DFT results

r²SCAN+rVV10 gives the reaction [C4H9S]* + Ta(NtBu)(NMe2)3 → NMe2* + [C4H9S]Ta(NtBu)(NMe2)2* (Ta(NtBu)(NMe2)3 = (tert-butylimido)tris(dimethylamido)tantalum) at a full inhibitor layer of butanethiol (bound by BuSH → C4H9S* + ½ H2; 6.1 per nm²), less one molecule per cell, on Cu(111) (clean surface) (1.48 nm² cell) (remark: not checked against measurements; a higher saddle may lie on the way; a surface atom is drawn up, over an unknown barrier; an inhibitor lifts off the surface, over an unknown barrier; an unconfirmed saddle; includes a rearrangement of the surface; the top may be a constrained point on the way into the layer) an apparent barrier (transition state vs. separated reactants) of 2.15 eV and an activation energy from the adsorbed state of 2.82 eV.
optB88-vdW//r²SCAN+rVV10 gives the reaction [C3H7O]* + MoO2Cl2 → Cl* + [C3H7O]MoO2Cl at a full inhibitor layer of isopropanol (bound by iPrOH → C3H7O* + ½ H2; 5.0 per nm²) on bare TiN(100) (1.78 nm² cell) (remark: not checked against measurements; from a constrained structure, not a true saddle; the products lie above the transition state; the top may be a constrained point on the way into the layer) an apparent barrier (transition state vs. separated reactants) of 0.15 eV.
optB88-vdW//r²SCAN+rVV10 gives the reaction Ru(tmm)(CO)3 → C7H5O3Ru* + H* (by C-H scission; Ru(tmm)(CO)3 = tricarbonyl(trimethylenemethane)ruthenium) at a full inhibitor layer of acetone (bound by acetone → C3H5O* + ½ H2; 4.4 per nm²), less one molecule per cell, on Ru(0001) (clean surface) (1.57 nm² cell) (remark: not checked against measurements; a lower path may exist; an unconfirmed saddle; the inhibitors move aside, over an unknown barrier) an apparent barrier (transition state vs. separated reactants) of 0.03 eV, an activation energy from the adsorbed state of 0.98 eV and an ETS(inhibited) − ETS(uninhibited), each at its best site of 2.75 eV.
HSE06-D3(BJ)//r²SCAN+rVV10 predicts that the reaction O-[C3H9Si]* + HfCp(OMe)3 → O-Hf(C5H5)(OMe)2* + [C3H9Si]OMe (HfCp(OMe)3 = (cyclopentadienyl)trimethoxohafnium) at a full inhibitor layer of (dimethylamino)trimethylsilane (bound by SiMe3(NMe2) + H* → SiC3H9* + C2H7N; 2.5 per nm²), less one molecule per cell, on amorphous HfO2 with 6.7 OH per nm² (1.19 nm² cell) (remark: not checked against measurements; from a constrained structure, not a true saddle; one patch of a glass that a learned potential made) has an apparent barrier (transition state vs. separated reactants) of -0.29 eV and an activation energy from the adsorbed state of 1.39 eV.